With DFT-r2SCAN, we obtain for cubic Rb₃RhH₆ in Fm-3m, No. 225 (uniaxial [110] strain of -1.6%) an E(ε) − E(0) of 0.483 meV per atom and a σ (uniaxial, tension positive) of -0.592 GPa.

Calculations on Pb5SnTe6 in C2/m (+1.5% biaxial strain in the (100) plane) with DFT-r2SCAN yield an E(ε) − E(0) of 2.976 meV per atom and a mean in-plane normal stress in the tension-positive convention of 0.911 GPa.

With DFT-r2SCAN, we obtain for cubic Ca2Sn in Fm-3m (-2% uniaxial strain along [001]) an E(ε) − E(0) of 2.989 meV per atom and a σ (uniaxial, tension positive) of -1.299 GPa.

With SevenNet-l3i5 (machine-learned potential), we obtain for Sn3Si2 in Imm2 (+1% uniaxial strain along [010]) an E(ε) − E(0) of 0.508 meV per atom and a σ (uniaxial, tension positive) of 0.561 GPa.

With DFT-PBEsol, we obtain for trigonal GeSi₂ in P3m1, No. 156 (uniaxial [0001] strain of -1.2%) an E(ε) − E(0) of 1.584 meV per atom and a σ (uniaxial, tension positive) of -2.032 GPa.

With DFT-r2SCAN, we obtain for Bi2Ti4O11 in C2/m (+1% uniaxial strain along [010], other dimensions held) an E(ε) − E(0) of 1.286 meV per atom and a σ (uniaxial, tension positive) of 3.324 GPa.

With DFT-PBEsol, we obtain for Al3PSb2 in I-4m2 (+1% biaxial strain in the (110) plane, other dimensions held) an E(ε) − E(0) of 2.138 meV per atom and a mean in-plane normal stress in the tension-positive convention of 1.333 GPa.

With MACE-MPA-0 (machine-learned potential), we obtain for tetragonal SrLi₂SiTe₄ in I-42m, No. 121 ((001) biaxial strain, ε = +0.8%) an E(ε) − E(0) of 0.519 meV per atom and a mean in-plane normal stress in the tension-positive convention of 0.341 GPa.

Calculations on orthorhombic MgSiN₂ ((001) biaxial strain, ε = +1.6%) with PET-OMAD-S (machine-learned potential) yield an E(ε) − E(0) of 6.357 meV per atom and a mean in-plane normal stress in the tension-positive convention of 5.824 GPa.

Calculations on zinc-blende Si₀.₅Ge₀.₅ (uniaxial [001] strain of +3.6%) with DFT-r2SCAN yield an E(ε) − E(0) of 10.61 meV per atom and a σ (uniaxial, tension positive) of 4.517 GPa.

Calculations on CaZrHf2O7 in C2 (-1% biaxial strain in the (001) plane) with DFT-r2SCAN yield an E(ε) − E(0) of 1.876 meV per atom and a mean in-plane normal stress in the tension-positive convention of -1.973 GPa.

Calculations on cubic CeO₂ ((001) plane strained biaxially by -2.4%, remaining dimensions unchanged) with optB88-vdW yield an E(ε) − E(0) of 18.99 meV per atom and a mean in-plane normal stress in the tension-positive convention of -9.680 GPa.

Calculations on tetragonal Mg₂Zn₂SeTe₃ in P-4m2, No. 115 (+2.25% [100]/[001] shear strain) with DFT-r2SCAN yield an E(ε) − E(0) of 1.050 meV per atom and a shear stress of 0.507 GPa.

Calculations on hexagonal Ca₂NI in P6₃/mmc, No. 194 ((10-10) biaxial strain, ε = +2%) with r²SCAN+D3(BJ)-ATM yield an E(ε) − E(0) of 6.466 meV per atom and a mean in-plane normal stress in the tension-positive convention of 2.230 GPa.

Calculations on trigonal TiPtS₃Se in P3m1, No. 156 ((0001) biaxial strain, ε = -0.8%) with r²SCAN+D3(BJ) yield an E(ε) − E(0) of 1.417 meV per atom and a mean in-plane normal stress in the tension-positive convention of -1.451 GPa.

Calculations on Mg4SeTe3 in I-42m (+1.6% biaxial strain in the (001) plane, other dimensions held) with DFT-r2SCAN yield an E(ε) − E(0) of 4.237 meV per atom and a mean in-plane normal stress in the tension-positive convention of 1.294 GPa.

Calculations on rhombohedral LaScIn₂O₆ in R-3, No. 148 (uniaxial [11-20] strain of +1.6%) with r²SCAN+rVV10 yield an E(ε) − E(0) of 2.163 meV per atom and a σ (uniaxial, tension positive) of 2.899 GPa.

With DFT-r2SCAN, we obtain for trigonal AlBN₂ in P3m1, No. 156 ((0001) biaxial strain, ε = +1%) an E(ε) − E(0) of 2.656 meV per atom and a mean in-plane normal stress in the tension-positive convention of 5.560 GPa.

With DFT-r2SCAN, we obtain for hexagonal BaAgP in P-6m2, No. 187 (-4.5% [0001] uniaxial strain, lateral dimensions fixed) an E(ε) − E(0) of 16.99 meV per atom and a σ (uniaxial, tension positive) of -4.585 GPa.

With r²SCAN+SOC, we obtain for orthorhombic Rb₂LiBi in Cmcm, No. 63 ((001) biaxial strain, ε = -2%) an E(ε) − E(0) of 2.556 meV per atom and a mean in-plane normal stress in the tension-positive convention of -0.507 GPa.

With optB88-vdW, we obtain for monoclinic Ca₂Cd₃Se₄Te in Cm, No. 8 (uniaxial [100] strain of +1.5%) an E(ε) − E(0) of 1.298 meV per atom and a σ (uniaxial, tension positive) of 1.038 GPa.

With vdW-DF-C09, we obtain for half-Heusler TiPdGe ((110) biaxial strain, ε = +1.5%) an E(ε) − E(0) of 4.837 meV per atom and a mean in-plane normal stress in the tension-positive convention of 3.172 GPa.

With SevenNet-0+D3(BJ) (machine-learned potential), we obtain for BaCu2O2 in I41/amd (+2.25% shear strain between [001] and [100]) an E(ε) − E(0) of 0.509 meV per atom and a shear stress of 0.444 GPa.

With r²SCAN+rVV10, we obtain for monoclinic Ba₂CdB₂O₆ in C2/m, No. 12 (uniaxial [010] strain of +3%) an E(ε) − E(0) of 6.044 meV per atom and a σ (uniaxial, tension positive) of 4.778 GPa.

With rev-vdW-DF2, we obtain for GaAlTeS in P3m1 (-2.4% biaxial strain in the (0001) plane, other dimensions held) an E(ε) − E(0) of 10.83 meV per atom and a mean in-plane normal stress in the tension-positive convention of -2.878 GPa.

Calculations on trigonal BaIrSiO₆ in P312, No. 149 (+2% [11-20] uniaxial strain, lateral dimensions fixed) with SevenNet-l3i5 (machine-learned potential) yield an E(ε) − E(0) of 3.556 meV per atom and a σ (uniaxial, tension positive) of 3.968 GPa.

Calculations on zinc-blende GaAs in F-43m (+0.75% shear strain between [110] and [001]) with r²SCAN+D3(BJ) yield an E(ε) − E(0) of 0.214 meV per atom and a shear stress of 0.455 GPa.

Calculations on WMo2Se2Te4 in P-6m2 (-4.5% biaxial strain in the (0001) plane) with DFT (LDA) yield an E(ε) − E(0) of 61.74 meV per atom and a mean in-plane normal stress in the tension-positive convention of -10.18 GPa.

Calculations on trigonal Ga₂AlP₃ in P3m1, No. 156 ((0001) biaxial strain, ε = +1%) with CHGNet 0.3.0 (machine-learned potential) yield an E(ε) − E(0) of 1.323 meV per atom and a mean in-plane normal stress in the tension-positive convention of 1.042 GPa.

With DFT-HSE06, we obtain for cubic Ir₂SnPb₃ in Pn-3m, No. 224 (+4.5% [001]/[110] shear strain) (remark: doubtful) an E(ε) − E(0) of 1.775 meV per atom.

Calculations on 15R-ZnS in R3m, No. 160 ((0001) biaxial strain, ε = +1.6%) with DFT-PBEsol yield an E(ε) − E(0) of 4.722 meV per atom and a mean in-plane normal stress in the tension-positive convention of 2.411 GPa.

With rigid-ion Morse (force field), we obtain for hexagonal Mg₂ZnO₃ in P-6m2, No. 187 ((0001) biaxial strain, ε = -1%) an E(ε) − E(0) of 1.988 meV per atom and a mean in-plane normal stress in the tension-positive convention of -2.945 GPa.